With DFT-PBE, we obtain for the (110) facet of indium antimonide (InSb) (film 9.3 angstroms in thickness) a surface energy of 0.35 J/m2.